[vdW-DF2] Ir₂MoTa (space group P4/mmm): density of states within about 0.4 eV of the Fermi level = 0.878 states/eV per atom
[r2SCAN+D3(BJ)] Zr₂PS₂ (space group R3̄m), C atom occupying a S lattice site (C_S), 1 in 14: density of states within about 0.4 eV of the Fermi level = 0.259 states/eV per atom
[r²SCAN] Ga₂CuAg₂ (space group I4mm): lattice constant a = 3.373 Å, lattice constant c = 13.86 Å, density = 8.825 g/cm³, mean distance to the nearest neighbour = 2.615 Å, mean distance from Ag to its 10 nearest neighbours = 2.802 Å
[DFT-LDA] Bi₂In₆Co (space group P6̄2m), (101̄0) slab, 13.8 Å film: density of states within about 0.2 eV of the Fermi level = 0.564 states/eV per atom